crystal	case	functional	remark	relative enthalpy at 298 K (vs. separated reactants) [kJ mol⁻¹]
the reactant complex of the gas-phase ligand exchange NbF5 + SiH2Cl2 → NbHF4 + SiHCl2F	singlet	r2SCAN-D4//ωB97X-D3(BJ)	not checked against measurements	-23.1